DFT results

formula & symmetry & method & electron effective mass for density of states calculations [m_0] & effective conduction band density of states (300 K) [cm⁻³] & separation between the lowest conduction band and the next one of the same spin [eV] & E$_{CBM}$(opposite spin) − E$_{CBM}$ [eV] & DOS effective mass m*$_{DOS}$ (holes) [m_0] & N$_{v}$ at 300 K [cm⁻³] \\
\hline
C$_{10}$H$_{16}$Cl$_{4}$CuN$_{2}$ & P1, No. 1 & r2SCAN+rVV10 & 12 & 1.1e+21 & 0.05 & 1.61 & 16 & 1.7e+21 \\